First-principles data

According to PBE, Cu2AuAg (Pmm2) (+1% (001) biaxial strain) (remark: doubtful) has a N(E) within ~0.2 eV of EF of 0.303 states/eV per atom. According to PBE, HfTiSiGe (Pm) has a N(E) within ~0.2 eV of EF of 0.256 states/eV per atom. At the PBEsol level, V2CN (P4/mmm) shows a N(E) within ~0.2 eV of EF of 0.662 states/eV per atom and a Fermi velocity averaged over the Fermi surface of 4.501 10⁵ m/s. At the PBE level, B1 niobium(IV) carbide (-1.5% (111) biaxial strain) shows a N(E) within ~0.2 eV of EF of 0.365 states/eV per atom, a Fermi velocity averaged over the Fermi surface of 8.053 10⁵ m/s, an E_strain of 9.325 meV atom⁻¹ and a direction-averaged in-plane stress σip (positive for tension) of -8.957 GPa. At the WC level, Fe4Co3Ni (Pmm2) shows a N(E) within ~0.2 eV of EF of 1.204 states/eV per atom, a spin polarization ratio near the Fermi energy of -26.27 % and a maximum local spin moment of 2.492 μ_B. According to PBE, Hf2ZrTiSi4 (Pm) has a N(E) within ~0.2 eV of EF of 0.255 states/eV per atom. According to PBEsol, a sheet of BaSiCS has a N(E) within ~0.2 eV of EF of 0.208 states/eV per atom. At the r2SCAN level, TaNb3C2N2 (I4/mmm) shows a N(E) within ~0.2 eV of EF of 0.403 states/eV per atom. At the PBEsol level, AgCu2AuSn2 (I4mm) (P = 4.5 GPa) shows a N(E) within ~0.2 eV of EF of 0.297 states/eV per atom. According to AM05, MoAg (Cmmm) ([010], [100] shear strain component = +2.25%) has a N(E) within ~0.2 eV of EF of 0.676 states/eV per atom, a Fermi velocity averaged over the Fermi surface of 5.626 10⁵ m/s, an E_strain of 3.442 meV atom⁻¹ and a τ of 3.151 GPa. According to PBEsol, InLiSe (P4/mmm) has a N(E) within ~0.2 eV of EF of 0.339 states/eV per atom and a Fermi velocity averaged over the Fermi surface of 7.196 10⁵ m/s. At the rVV10 level, CuSb2GaSe5 (P3m1) shows a N(E) within ~0.2 eV of EF of 0.228 states/eV per atom. According to PBE, YCuOTe (P3m1) has a N(E) within ~0.2 eV of EF of 0.173 states/eV per atom and a Fermi velocity averaged over the Fermi surface of 2.771 10⁵ m/s. According to PBEsol, PbGe3 (P-6m2) has a N(E) within ~0.2 eV of EF of 0.163 states/eV per atom. At the PBEsol level, Li4In2GaAs (R-3m) (+0.8% uniaxial strain along [11-20]) shows a N(E) within ~0.2 eV of EF of 0.285 states/eV per atom, an E_strain of 0.133 meV atom⁻¹ and a longitudinal stress in uniaxial tension (+) or compression (−) of 0.321 GPa. According to PBEsol, TiV2 (Fd-3m) has a N(E) within ~0.2 eV of EF of 2.585 states/eV per atom.